Simulation summary

near-interface trivalent silicon (two Si back bonds, one O back bond), Al2O3 on Si(001), 0.6 Å into the Si from interface 2, the lower (001) face of Si against Al2O3, total charge +1, reaction: Si-H + H in a bond of the channel → bare Si + H2; r2SCAN + transition-state theory with a kT/h prefactor (remark: one path at one site in one model; the same calculation in HSE06 missed its lab check); log10 of the zero-point-corrected forward rate per second (at 125 °C) 1.4; log10 of the zero-point-corrected forward rate per second (at 400 °C) 6.3; log10 of the zero-point-corrected reverse rate per second (at 125 °C) 2.2; log10 of the zero-point-corrected reverse rate per second (at 400 °C) 6.8
hydroxylated m-ZrO2(-111) at a bridging OH coverage of 4.5 nm⁻², I atom (bonded to 2 Zr of the surface) of reacted SiH2I2 (split into SiH2 (on O and Zr), I (on Zr) and I (with no bond to the surface)), surface coverage 0.75 nm⁻²; PBEsol ΔSCF on r2SCAN+rVV10 geometries (remark: its lab check passed, but had no case like this; other products may be lower); core-level I 3d5/2 binding energy (from the vacuum level of the adsorbate-free surface, calibrated to one measured line) 623.59 eV
Ni2Al3 (space group P-3m1), aluminum atoms randomly occupying nickel lattice sites, 15% of Ni sites, equivalent to 6.0 per 100 total lattice sites, no thermal vibrations, isotropic average; r2SCAN + Kubo-Greenwood on PBEsol geometries (remark: not checked against measurements); residual resistivity 36.1 μΩ cm; residual resistivity per defect concentration 6.0 μΩ cm per % of sites
cubic scandium(III) oxide, As_Sc center, 8a site, 6-fold coordinated by O, average neighbour distance 2.12 Å, at the chemical potentials giving the lowest formation energy, μ_As = -0.18 eV and μ_Sc = -6.67 eV referenced to the elements; r2SCAN with HSE06 band edges (remark: not checked against measurements); formation energy with Fermi level at valence band top (charge +2) -4.44 eV; formation energy with Fermi level at valence band top (charge +1) -1.02 eV; formation energy with Fermi level at valence band top (charge 0) 1.41 eV; formation energy with Fermi level in mid gap 1.25 eV
Ga-doped 3C-SiC (F-43m) with 3.12% of the Si sites substituted (1.5×10²¹ cm⁻³), periodic neutral impurities, r2SCAN lattice of the undoped host, spin-orbit coupling neglected; DFT-r2SCAN (remark: the same calculation in HSE06 missed its lab check); optical effective mass of the holes 0.743 m_e; unscreened plasma energy 1.67 eV
the gas-phase reaction AlH2(NiPr2) → AlH2 + NiPr2; PBE0-D3(BJ) (remark: not checked against measurements); bond dissociation enthalpy at 298 K 369.2 kJ/mol; reaction entropy at 298 K and 1 bar 180 J/(mol K)
IGZO (space group P2/m), (V_O + V_Ga) complex, Ga and Zn ordered in rows, charge 0, spin 1/2, on the O site with 2 Ga and 2 Zn at a mean 1.99 Å, about C1 symmetry, nucleus: Zn with 4 O at 1.91 to 2.00 Å, 2.34 Å from the atom with the most spin; DD-PBE0 on HSE06 geometries (remark: the isotropic part lacks core polarization); isotropic ⁶⁷Zn hyperfine coupling a -23.8 MHz; axial ⁶⁷Zn hyperfine coupling b (A∥ = a + 2b) 2.90 MHz
polar orthorhombic (Pca21) HfO2 with uncompensated vacancies on 1.56% of the O sites, (001) film at -2% biaxial strain, Hf32O63 cell, single domain, axis 1 the long one and 3 along the polarization as counted from fluorite; r2SCAN+rVV10 (remark: not checked against measurements); elastic constant C44 103 GPa; elastic constant C55 111 GPa; elastic constant C66 160 GPa
amorphous oxide with a metal composition of In:Ga:Zn = 2:2:1, O atom (bonded to 1 In, 2 Ga and 1 Zn; 2.97 Å from the defect) at interstitial H (charge -1; as a hydroxyl; nearest metals Zn at 2.4 Å, In at 2.7 Å, In at 2.8 Å, Ga at 2.9 Å and In at 3.1 Å); LAK on r2SCAN geometries (remark: such values missed their lab check; a learned potential made the glass; metals trap two of the electrons, and in HSE06 such forms are almost never as stable as charge +1); quadrupole coupling C_Q of ¹⁷O -2.46 MHz
calcium-doped tetragonal Hf0.5Zr0.5O2 (space group P42/nmc) with Ca on 3.12% of its cation sites and compensating vacancies on 1.56% of its O sites, in-plane lattice fixed to the polar phase's (001) plane at -2% biaxial strain, most stable orientation of this phase, one Zr16Hf15CaO63 special quasirandom structure; r2SCAN+rVV10; mean Bader charge of Ca 1.58 e; mean Bader charge of Hf 2.73 e; mean Bader charge of Zr 2.69 e; mean Bader charge of O -1.36 e
bare Mo(110) surface, ordered monolayer of the amine C18H39N (R-NH2 → RNH2*, R = octadecyl), 4.77 × 10¹⁴ molecules/cm², 1 per cell; rev-vdW-DF2; number of gauche bonds in the tails 0 per cell; mean number of bonds to the surface 1 per molecule; bond length from the molecule's N to the surface's Mo 2.33 Å
fcc Ir Σ5 (210)[001] symmetric tilt grain boundary with Zn segregant, occupying Ir lattice sites, 1.21 solutes per nm²; r2SCAN + Landauer transport (remark: this method missed its lab check on pure metals' clean boundaries; may not be converged); specific resistance added to the clean boundary's 0.119 fΩ m²; specific resistance 0.575 fΩ m²; mean electron reflection probability 54.1 %; Landauer conductance per area 0.9416 ×10¹⁵ S/m²
dissociative ionization of gaseous SiF2Br2 into SiFBr2 + F⁺ + 2 e⁻ by electron impact; CCSD(T)//ωB97X-D3(BJ) (remark: not checked against measurements); thermochemical threshold energy at 0 K 24.01 eV
the gas-phase dissociative ionization e⁻ + CFCl2I → CFCl2 + I⁺ + 2 e⁻; B2GP-PLYP-D3(BJ)//ωB97X-D3(BJ) (remark: this method's mean absolute error is over its lab check's limit); thermochemical threshold energy at 0 K 12.08 eV
an isolated pair of neutral Si and Pt atoms, lowest electronic state found, relative to the separate atoms; scalar-relativistic CCSD(T) (remark: not checked against measurements; lacks spin-orbit coupling, which matters here); interaction energy (1.5 Å apart) 5.849 eV; interaction energy (1.6 Å apart) 0.919 eV; interaction energy (1.8 Å apart) -3.991 eV; interaction energy (2 Å apart) -5.413 eV
EtCpH adsorbed on Ni/Si-terminated NiSi(111), EtCpH: 1-ethylcyclopentadiene; r2SCAN+rVV10//rev-vdW-DF2 (remark: the same calculation in rev-vdW-DF2 missed its lab check on binding energies); harmonic free energy of adsorption at 10 Pa (200 °C) -0.83 eV; harmonic free energy of adsorption at 10 Pa (300 °C) -0.52 eV; harmonic free energy of adsorption at 10 Pa (400 °C) -0.21 eV
amorphous oxide with a metal composition of In:Ga:Zn = 2:3:1, O atom (bonded to 2 In and 1 Ga at 1.89 to 2.13 Å), pristine, quenched model 1; r2SCAN with semicore states (remark: such values missed their lab check; a learned potential made the glass); quadrupole coupling C_Q of ¹⁷O 5.12 MHz
amorphous oxide of Ga and Zn in the atomic ratio 1:1, O atom (bonded to 1 Ga and 3 Zn; 3.15 Å from the defect) at an O vacancy (charge +2; the missing O was bonded to 1 Ga and 3 Zn; nearest metals Zn at 2.0 Å, Zn at 2.3 Å, Zn at 2.5 Å, Ga at 3.2 Å and Ga at 3.2 Å); DFT-r2SCAN (remark: such values missed their lab check; a learned potential made the glass; includes a lasting rearrangement of the glass); quadrupole coupling C_Q of ¹⁷O -2.30 MHz; field-gradient asymmetry η 0.64
surface-fluorinated monoclinic HfO2(-111) (F coverage: 18.3 atoms/nm²), reaction Hf(NH2)* + 3 F* → Hf vacancy + HfF3(NH2)(g) at a top Hf atom (originally bonded to already come out onto the surface, 6.3 Å from its site, and has 6 F), 1.31 nm² supercell with the surface rebuilt; RPBE//r2SCAN+rVV10 (remark: not checked against measurements; the surface has many rebuilt forms, and lower ones may exist; the surface is metastable, as it has a lower form); desorption energy of the etch product 1.22 eV
gaseous Nb(SH)2⁺, triplet, cation of: bis(sulfanyl)niobium; r2SCAN-D4//ωB97X-D3(BJ) (remark: the singlet is spin-contaminated, so the true gap is probably about twice this); electronic energy of the singlet relative to the triplet 0.28 eV
amorphous SiO2 surface bearing 4.1 OH groups per nm², reaction O-[C5H13O2Si]* + Hf(MeCp)2Me(OMe) → O-Hf(MeCp)2(OMe)* + [C5H13O2Si]Me (Hf(MeCp)2Me(OMe) = methoxo(methyl)bis(methylcyclopentadienyl)hafnium) at a full inhibitor layer of trimethoxy(propyl)silane (bound by Si(nPr)(OMe)3 + H* → SiC5H13O2* + CH4O; 2.8 per nm²), supercell area 1.45 nm², p_gas = 10 Pa; transition-state theory on r2SCAN+rVV10 (remark: not checked against measurements; from a constrained structure, not a true saddle; one patch of a glass that a learned potential made; the final products' energy is unknown; the slab has a lower form; with estimated vibrations); log10 of the net rate per site in s⁻¹, ignoring competing reactions (150 °C) -40.8; log10 of the net rate per site in s⁻¹, ignoring competing reactions (250 °C) -33.8; log10 of the net rate per site in s⁻¹, ignoring competing reactions (350 °C) -28.9
a 3-atom Co cluster on Ru(0001), lowest form found, unreacted with the surface; r2SCAN+rVV10 (remark: this method missed its lab check; the reference is hcp Co, though this method puts fcc lower); energy per atom relative to the bulk metal 0.61 eV
LaRhSn (space group P-62m), r2SCAN lattice parameters and atomic positions; r2SCAN + spin-orbit coupling; product ρλ of resistivity and mean free path (constant mean free path, along a) 23.7 ×10⁻¹⁶ Ω m²; product ρλ of resistivity and mean free path (constant mean free path, along c) 17.4 ×10⁻¹⁶ Ω m²; product ρλ of resistivity and mean free path (constant mean free path, from the conductivity's mean over directions) 21.1 ×10⁻¹⁶ Ω m²
AlEt3 adsorbed on bare anatase TiO2(101), molecular adsorbate, areal density 0.86 nm⁻²; HSE06-D3//r2SCAN+rVV10 (remark: not checked against measurements; counts from the monomer, though the vapour can be largely dimers; at best metastable, as a reacted form is lower in r2SCAN+rVV10); adsorption energy (negative if bound) -2.17 eV
gaseous NMe2, name: dimethylaminyl radical; PBE0-D3(BJ)//ωB97X-D3(BJ) (remark: a ground state's spin is unsure; the ion is taken intact, though it has a lower isomer); adiabatic ionization energy 8.69 eV
the reaction Rh(acac)3* + H* → Rh(acac)2* + Hacac* on Rh(111), Hacac: acetylacetone (enol), acac: acetylacetonate; rev-vdW-DF2 (remark: this method puts whole depositions too far uphill); reaction energy (each species adsorbed separately) -1.19 eV
the gas-phase reaction GaH2I → GaHI + H; r2SCAN-D4//PBE0-D3(BJ) (remark: not checked against measurements); bond dissociation enthalpy at 298 K 309.3 kJ/mol
VO(NH2)2⁻ formation through loss of neutral NH2 in DEA to gaseous VO(NH2)3; r2SCAN-D4//ωB97X-D3(BJ) (remark: not checked against measurements); thermochemical threshold energy at 0 K 2.63 eV
Si32P4O74 model of phosphosilicate glass with one phosphorus atom per eight silicon atoms, one triplet O2 molecule, passing through a ring of 6 Si, 1 P and 7 O at one cell's bottleneck, centered 1.99 Å from the nearest atom of the glass before gas insertion, closest approach O to O 2.48 Å; rev-vdW-DF2 on r2SCAN+rVV10 geometries (remark: not checked against measurements; the glass is a bond-switching model; the search can miss sites where the gas takes an electron or reacts); barrier to permeation (highest point of the easiest path through the glass, relative to the free gas) 0.90 eV; barrier to diffusion (highest point of the easiest path through the glass, relative to the lowest site) 1.16 eV
F on O's site in amorphous In-Ga-Zn oxide (In:Ga:Zn = 1:1:2), charge -1, as a fluoride ion, with two electrons trapped near it, with F bonded to Ga at 1.94 Å, Ga at 2.10 Å, Zn at 2.16 Å; DFT-r2SCAN (remark: a learned potential made the glass; in a larger cell the conduction band may take its electrons); highest harmonic wavenumber of the defect's atoms, with the host held 387 cm-1; Bader charge of that F -0.80 e
the aqueous cleavage of the Si-N bond of SiF3-NHSiH3 (a cluster model of silicon nitride) by H2PO4⁻, 3 further explicit waters, etchant at 1 mol/L, associative path; PBE0-D3(BJ)/SMD//B3LYP-D4 (remark: this method missed its lab check); Gibbs energy of the reactant complex relative to the separated reactants (25 °C) 16.3 kJ/mol; Gibbs energy of the first transition state relative to the separated reactants (Si-O forms, 25 °C) 22.0 kJ/mol; Gibbs energy of the first intermediate relative to the separated reactants (adduct, 25 °C) -17.6 kJ/mol; Gibbs energy of the second transition state relative to the separated reactants (2 H transfers, 25 °C) 11.0 kJ/mol; Gibbs energy of the second intermediate relative to the separated reactants (adduct, 25 °C) -15.2 kJ/mol; Gibbs energy of the third transition state relative to the separated reactants (Si-O forms and H transfer, 25 °C) 10.8 kJ/mol
antipolar orthorhombic (Pbca) ZrO2 with La on 12.5% of the cation sites and compensating vacancies on 3.12% of the O sites, with the dopants filling adjacent cation planes in turn, normal to the polar phase's b axis, stress-free, Zr28La4O62 cell; r2SCAN+rVV10; volume per cation site 35.02 Å³